Pb4SSeTe2 [P4mm] by DFT-PBEsol => energy per atom referenced to the P4/mmm atomic arrangement -20.90 meV per atom
ordered Ba0.75Ca0.25S [Pm-3m] by optB88-vdW (remark: doubtful: it includes the strain energy of another functional's geometry) => energy per atom referenced to the P4/mmm atomic arrangement 17.00 meV per atom
V3MoC4 [Imma] by revTPSS (remark: doubtful: it includes the strain energy of another functional's geometry) => energy per atom referenced to the P4/mmm atomic arrangement -6.196 meV per atom
InZrN2 [R-3m] by RPA@r2SCAN => energy per atom referenced to the P4/mmm atomic arrangement 33.41 meV per atom
BaMg2LaFe [Imma], C2/m order by PET-OMat-S (machine-learned potential) => energy per atom referenced to the P4/mmm atomic arrangement 71.28 meV per atom
TaNb2Mo3 [I4/mmm], I4/mmm order with 56% unlike pairs by PET-OMat-S (machine-learned potential) => energy per atom referenced to the P4/mmm atomic arrangement 0.851 meV per atom
Fe6PtPd [Cm] by DFT-HSE06 (remark: doubtful: it includes the strain energy of another functional's geometry) => energy per atom referenced to the P4/mmm atomic arrangement 2.988 meV per atom
SrLa3Mg4 [Cmmm] by vdW-DF-cx (remark: doubtful: it includes the strain energy of another functional's geometry) => energy per atom referenced to the P4/mmm atomic arrangement -8.120 meV per atom
KAcCl4 [Imma] by DFT-HSE06 => energy per atom referenced to the P4/mmm atomic arrangement 12.08 meV per atom
Ti4FeCo3 [I4/mmm], I4/mmm order with 42% unlike pairs by DFT-r2SCAN (remark: doubtful: it includes the strain energy of another functional's geometry) => energy per atom referenced to the P4/mmm atomic arrangement -3.879 meV per atom
ordered Ba0.25Ca0.75Se [Imma] by DFT-HSE06 => energy per atom referenced to the P4/mmm atomic arrangement -3.673 meV per atom
La2AsN [Fd-3m] by DFT-PBEsol => energy per atom referenced to the P4/mmm atomic arrangement -232.0 meV per atom